DFT results

cubic BN, H–H complex (H_i–H_i), C3v-symmetric defect, net charge 0 / RPBE at r2SCAN's lattice / H-N bond distance at the defect site: 0.993 Å / d(H···N) to the nearest acceptor N facing the defect H closest to N: 2.027 Å / d_min(H–B) at the defect: 1.102 Å